DFT results

* CH₂OH(ads) on Rh(211) precovered with cyclopentadienyl (Cp) groups at 1.7 per nm², simulation cell of 1.78 nm² in the surface plane: optB88-vdW//rev-vdW-DF2 (remark: the same calculation in rev-vdW-DF2 missed its lab check on clean surfaces; the search may have missed a lower arrangement of the layer; the clean surface's cell may differ in width) change in adsorption energy from the clean surface (positive if weaker) 0.09 eV
* SiH₃SiH₂SiH₂ on tetragonal MoSi₂(112), Si-terminated, precovered with C₆H₆ (1.8 nm⁻²), simulation cell of 1.65 nm² in the surface plane: optB88-vdW//rev-vdW-DF2 (remark: the same calculation in rev-vdW-DF2 missed its lab check on clean surfaces; an adsorbed state may be short-lived; the clean surface's cell may differ in width) change in adsorption energy from the clean surface (positive if weaker) 0.13 eV
* SiH₃N(CH₃)₂ on the Si-terminated (111) surface of NiSi₂ precovered with 15.6 Ni/nm², simulation cell of 1.15 nm² in the surface plane: r2SCAN+rVV10//rev-vdW-DF2 (remark: the same calculation in rev-vdW-DF2 missed its lab check on clean surfaces; it binds differently on the clean surface) change in adsorption energy from the clean surface (positive if weaker) -1.74 eV
* SiH4 adsorbed on Si-terminated CoSi2(111) precovered with 2.7 Me-amd per nm², 1.49 nm² cell, Me-amd: N,N'-dimethylacetamidinate: r2SCAN+rVV10//rev-vdW-DF2 (remark: the same calculation in rev-vdW-DF2 missed its lab check on clean surfaces; the layer rearranges into a lower form than its reference; the layer has a lower arrangement that the search missed; the clean surface's cell may differ in width) change in adsorption energy from the clean surface (positive if weaker) -0.22 eV
* MoH2(EtCp)2 adsorbed on Mo(110) precovered with 9.1 H per nm², simulation cell of 1.75 nm² in the surface plane: RPBE//rev-vdW-DF2 (remark: the same calculation in rev-vdW-DF2 missed its lab check on clean surfaces; an adsorbate's ring lies on the surface, and has nearly left its metal; it may split as it lands) change in adsorption energy from the clean surface (positive if weaker) 0.48 eV
* SiH2Cl2 adsorbed on Si-terminated IrSi(011) (axes b < a < c) precovered with 2.5 CH2CHCH2 per nm², simulation cell of 1.57 nm² in the surface plane: optB88-vdW//rev-vdW-DF2 (remark: the same calculation in rev-vdW-DF2 missed its lab check on clean surfaces; an adsorbed state may be short-lived) change in adsorption energy from the clean surface (positive if weaker) 0.00 eV
* C₂H₅* on Ru(0001) at an EtCp precoverage of 1.9 nm⁻², simulation cell of 1.59 nm² in the surface plane: optB88-vdW//rev-vdW-DF2 (remark: the same calculation in rev-vdW-DF2 missed its lab check on clean surfaces; the clean surface's cell may differ in width) change in adsorption energy from the clean surface (positive if weaker) 0.25 eV
* Si₃H₈ on Si-terminated Mo₃Si(110) with 3.7 preadsorbed PF₃ per nm², simulation cell of 1.35 nm² in the surface plane: r2SCAN+rVV10//rev-vdW-DF2 (remark: the same calculation in rev-vdW-DF2 missed its lab check on clean surfaces; the layer rearranges into a higher form than its reference, and a lower one may exist; it may split as it lands) change in adsorption energy from the clean surface (positive if weaker) 0.69 eV